DFT results

crystal, space group, case, measured, theory, calculated smallest direct gap [eV]
hexagonal La2O3, "P-3m1, trigonal", "(0001) biaxial strain, ε = +1%", "La2O3 (C-form, Ia-3): optical gap = 5.6 eV (film, onset of strong absorption, UV absorption edge)", GW (G₀W₀@PBE), 5.296
wurtzite SiC, -, -, "SiC (3C, F-43m): smallest direct gap = 5.8 eV (X5v-X1c critical point transition, assigned with band calculation, reflectivity)", HSE06@PBE, 5.076